Simulation summary

Calculations on the gas-phase formation of Ta(CH3CH2O)(CH3)2Cl2 and CH4 from Ta(CH3)3Cl2 and CH3CH2OH by protonolysis with transition-state theory with Eckart tunneling on PW6B95-D3(BJ)//ωB97X-D3(BJ) (remark: the same calculation in ωB97M-V missed its lab check on rates) yield a log₁₀[k_∞(100 °C)/(cm³ molec⁻¹ s⁻¹)] of -19.8, a log₁₀[k_∞(200 °C)/(cm³ molec⁻¹ s⁻¹)] of -19.0, a log₁₀[k_∞(300 °C)/(cm³ molec⁻¹ s⁻¹)] of -18.4 and a log₁₀[k_∞(400 °C)/(cm³ molec⁻¹ s⁻¹)] of -17.9.
With ωB97X-D3(BJ), we obtain for the gas-phase oxidative addition Ru(Me-amd)2(CO) + SiH2Cl2 → Ru(Me-amd)2(SiH2Cl)Cl(CO) (Me-amd: N,N'-dimethylacetamidinate) (remark: a species has a lower, rearranged form; the bond is only partly broken in the product) a Si–Cl distance in the product (broken bond) of 2.53 angstrom, a BO_Mayer(Si–Cl) of the broken bond in the product of 0.36, a distance between the newly bonded Ru and Si atoms in the product of 2.39 angstrom, a Mayer bond order of the new Ru-Si bond in the product of 0.74, a distance between the newly bonded Ru and Cl atoms in the product of 2.42 angstrom and a Mayer bond order of the new Ru-Cl bond in the product of 0.69.
With r2SCAN+rVV10, we obtain for a 6-layer WSe2 multilayer with the stacking sequence AbA CaC AbA CaC AbA BcB (site letters run upward through the stack, cations lowercase and anions uppercase) (remark: not checked against measurements) a ΔV (electrostatic potential averaged over atomic sites, layer 5 − layer 4, counted from the bottom) of -48.6 mV, a sheet density of electrons donated by layer 4 to layer 5 above of 1.49 ×10¹² cm⁻², a ΔV (electrostatic potential averaged over atomic sites, layer 6 − layer 5, counted from the bottom) of -54.9 mV and a sheet density of electrons donated by layer 5 to layer 6 above of 1.50 ×10¹² cm⁻².
Calculations on a Si atom (in C2H6ClO3Si; bonded to O, C and Cl, and to O of the surface) of the adsorbed product of the step O-SiMe2Cl* + O3 → O-SiMeCl(OOOMe)* (earlier: SiMe2Cl2 binds at O-H and loses Cl as HCl) on α-cristobalite SiO2(101) surface with 4.9 single silanol groups per nm² (coverage 0.61 × 10¹⁴ cm⁻²) with r2SCAN ΔSCF on r2SCAN+rVV10 geometries (remark: not checked against measurements; the product may have lower forms) yield a core-level Si 2p3/2 binding-energy shift (relative to Si bonded to 2 C and 2 Cl in gaseous SiMe2Cl2) of 0.14 eV, an initial-state part of the Si 2p3/2 shift (relative to Si bonded to 2 C and 2 Cl in gaseous SiMe2Cl2) of 0.58 eV and a final-state (screening) part of the Si 2p3/2 shift (relative to Si bonded to 2 C and 2 Cl in gaseous SiMe2Cl2) of -0.44 eV.
With LAK on r2SCAN geometries, we obtain for a Zn atom (bonded to 4 O; 3.90 Å from the defect) at an O vacancy holding one H (charge -1; as H on metal; the missing O was bonded to 4 Zn; nearest metals Zn at 1.8 Å, Zn at 1.9 Å, Zn at 2.1 Å, Zn at 2.1 Å and Ga at 3.5 Å) in non-crystalline In–Ga–Zn oxide with [In]:[Ga]:[Zn] = 5:1:6 (remark: such values missed their lab check; a learned potential made the glass; it may ionize in a larger cell; metals trap two of the electrons, and in HSE06 such forms are almost never as stable as charge +1) a ⁶⁷Zn NQCC (C_Q) of 26.8 MHz.
With DFT-HSE06, we obtain for a Ge vacancy near the SiO2/strained Si0.75Ge0.25(110) interface (in-plane lattice parameter of Si) (4.8 Å deep in Si0.75Ge0.25 from interface 1, site coordinated by 1 Ge and 3 Si) (remark: one site in one model; the defect moves or rebonds away from this site; its rebonding leaves an atom further out short of a bond) a total spin moment in charge state -3 of 1 μ_B, a shortest distance between neighboring atoms across the vacancy, Si-Ge, charge state -3 of 2.38 angstrom and a Hirshfeld spin moment of the Si atom carrying the most spin, charge state -3 of 0.19 μ_B.
With DFT-r2SCAN, we obtain for P_Ga in 3C-GaP (total spin moment of 1 μB in the +1 charge state and 0 μB in the 0 charge state) (remark: such energies were too low in their lab check) a vertical transition energy for radiative electron capture, initial charge state +1 of 0.57 eV and a vertical valence-band-to-defect transition energy, initial charge +1 of 1.27 eV.
With G0W0@ωB97X-D3(BJ)//ωB97X-D3(BJ), we obtain for gaseous In(dmp) (name: (3-dimethylaminopropyl)indium) (remark: not checked against measurements) a binding energy of occupied level 8, counted from the highest, with levels of like energy grouped of 13.7 eV, a binding energy of occupied level 9, counted from the highest, with levels of like energy grouped of 14.4 eV, a binding energy of occupied level 10, counted from the highest, with levels of like energy grouped of 14.9 eV, a binding energy of occupied level 11, counted from the highest, with levels of like energy grouped of 15.9 eV, a binding energy of occupied level 12, counted from the highest, with levels of like energy grouped of 16.7 eV and a binding energy of occupied level 13, counted from the highest, with levels of like energy grouped of 18.6 eV.